[DD-r2SCAN] HfZrO4 (HZO) (Pc), vacancy–vacancy defect pair (V_{O}–V_{Zr}), O site, CN = 2 Hf + 2 Zr, ⟨d⟩ = 2.19 Å, M = 0 μB (q = +2) and 1 μB (q = +1), metastable geometry for q = +1 (remark: a lower electronic state was found; such values missed their lab check): lattice relaxation energy in charge state +2, starting from the relaxed structure of charge state +1 = 2.60 eV, lattice relaxation energy in charge state +1, starting from the relaxed structure of charge state +2 = 4.21 eV
[HSE06-D3(BJ)//r2SCAN+rVV10] FeCl2(10-14), reaction Fe(CH3)2* → Fe vacancy + Fe(CH3)2(g) at a top Fe atom (originally bonded to 5 Cl), 1.50 nm² surface cell (remark: not checked against measurements; another spin state is close in energy; includes a rearrangement of the surface; the vacancy's form may be peculiar to r2SCAN+rVV10): energy required for desorption of the etch product = 1.19 eV
[LAK on r2SCAN geometries] amorphous In-Ga oxide (In:Ga = 1:2), Ga atom (bonded to 4 O; to 5 O without the defect; 1.93 Å from the defect) at an O vacancy (charge +2; the missing O was bonded to 3 Ga; nearest metals Ga at 1.9 Å, Ga at 2.2 Å, Ga at 2.6 Å, In at 2.8 Å and Ga at 3.1 Å) (remark: such values missed their lab check; a learned potential made the glass; includes a lasting rearrangement of the glass): ⁷¹Ga quadrupolar coupling constant C_Q = -8.8 MHz
[r2SCAN+rVV10] hydroxylated α-cristobalite SiO2(101) (single silanols, 4.9 OH/nm²), band of the O-H stretch of hydrogen-bonded OH bonded to Si (the higher in wavenumber of 2 such; one mode per cell) at the reacting site before the step Ta-O-H* + HfCl4 → Ta-O-HfCl3* + HCl (earlier: TaCl5 binds at O-H and loses Cl as HCl, then H2O replaces the grafted group's Cl with OH, releasing HCl (four times)), cell area 1.6 nm² (remark: not checked against measurements): absolute IR intensity A per cell (E-field perpendicular to the surface) = 14 km/mol
[HSE06] monoclinic HfO2 (P21/c), Ca on Hf's site next to interstitial Cu, charge +2, spin 1/2, about C1 symmetry, nucleus: O with 3 Hf at 2.02 to 2.11 Å, 4.91 Å from the atom with the most spin: ¹⁷O Fermi contact term = -3.01 MHz, anisotropic part b of the ¹⁷O hyperfine interaction (A∥ = a_iso + 2b) = -3.51 MHz, nuclear quadrupole coupling constant of ¹⁷O = 0.57 MHz, quadrupolar asymmetry parameter ηQ = 0.71, spin density integrated over the atom's Voronoi cell = 0.019 electrons, integrated s spin density inside the atomic PAW sphere = 0.001 electrons
[RPBE at r2SCAN's lattice] CuAu-type InGaAs2, Sn–H defect pair (Sn_{In}–H_{i}), In and Ga in alternate (001) planes (the real alloy is mostly random), charge 0, Cs symmetry, local vibrational mode: the 3rd highest of 3, a bend or wag of H across its bond to Sn: harmonic vibrational frequency (64-site supercell, single k-point) = 631 1/cm
[RPBE] magnesium solute at the Σ5 (310)[001] coincidence-site-lattice symmetric tilt boundary in bcc tungsten, 0.79 nm² per solute atom (remark: the same calculation in r2SCAN missed its lab check): minimum segregation energy over all sites, relative to a substitutional site in bulk W (negative if bound) = -0.23 eV
[r2SCAN + Landauer transport] Al replacing Si at the Σ = 3 (112)[1-10] symmetrical tilt grain boundary in C1 (fluorite) CoSi2, GB solute coverage = 2.89 atoms nm⁻² (remark: this method missed its lab check on pure metals' clean boundaries; may not be converged): excess specific resistance relative to the clean boundary = 0.16 fΩ m², RA product = 1.86 fΩ m², mean electron reflectance = 60.2 %, Landauer G/A = 0.3230 ×10¹⁵ S/m²
[PBEsol] silver at the coincidence-lattice interface of molybdenum (110) with the tantalum-terminated (0001) face of WC-type TaN, solute coverage 1 atom per 1.05 nm², 15:14 coincidence cell, 0.4° rotation, TaN strained 1.4% and -0.7% (remark: the same calculation in r2SCAN missed its lab check; an idealized interface, with no sites tried inside the TaN): Rice-Wang change in work of separation per solute atom, solute on the TaN fracture surface (negative if embrittling) = -1.60 eV
[LAK on r2SCAN geometries] a-InGaZnO (In:Ga:Zn = 4:2:3), O atom (bonded to 2 In, 1 Ga and 1 Zn; 3.85 Å from the defect) at an O vacancy holding one H (charge -1; as H on metal; the missing O was bonded to 2 In and 1 Ga; nearest metals In at 1.8 Å, In at 1.8 Å, Ga at 2.1 Å, In at 3.1 Å and Ga at 3.2 Å) (remark: such values missed their lab check; a learned potential made the glass; it may ionize in a larger cell; metals trap two of the electrons, and in HSE06 such forms are almost never as stable as charge +1): ¹⁷O quadrupole coupling constant (C_Q) = 2.30 MHz
[HSE06] F on O's site in amorphous In-Ga-Zn oxide (In:Ga:Zn = 5:1:6), at an O site originally bonded to Ga at 1.90 Å, Zn at 1.97 Å, In at 2.11 Å, Zn at 2.12 Å (remark: a learned potential made the glass; not checked against measurements; one site in one model): Fermi level, counted upwards from the conduction band minimum, at which the ion takes two electrons and parts into a neutral O vacancy and a distant ion (charge +1) = 0.82 eV
[HISS] β-Ga2O3 (C2/m), Se on O's site, on the O site with 3 Ga neighbours at a mean 1.91 Å, net spin 0 μB at charge +2 and 1 μB at charge +1 (remark: one charge is never the lowest (negative U); this method missed its lab check): E(2+/+) - E_VBM = 2.59 eV, E_CBM - E(2+/+) = 2.80 eV
[HSE06] vacant O site with 2 neighboring Hf exchanged for 2 Al near the boundary between an amorphous HfO2 film and the underlying amorphous InGaZnO4, 5.7 Å deep in a-HfO2, measured from interface 1 (remark: one site in one model): total spin magnetization in charge state +2 = 0.00 μ_B
[RPBE on rescaled r2SCAN geometries (VASP)] cubic Ag (elemental silver) (Fm-3m), La_Ag at the (111) CTB, referenced to the corresponding site in the bulk crystal (remark: not checked against measurements): site energy at 0.0 Å from the fault center (hexagonal stacking) = -0.023 eV, site energy at 2.4 Å from the fault center (cubic stacking) = -0.015 eV
[HSE06] tetragonal (P42/nmc) Hf0.5Zr0.5O2 doped with Sr on 3.12% of the cation sites, with compensating vacancies on 1.56% and uncompensated vacancies on 1.56% of the O sites, σ = 0, single SQS configuration, Zr16Hf15SrO62 (remark: not checked against measurements; the tetragonal cell is distorted, and is tetragonal only on average): ⟨ε∞⟩ = 4.70
[optB86b-vdW on r2SCAN geometries] NbC (Fm-3m), interstitial Mn: Mn magnetic moment = 0.52 μ_B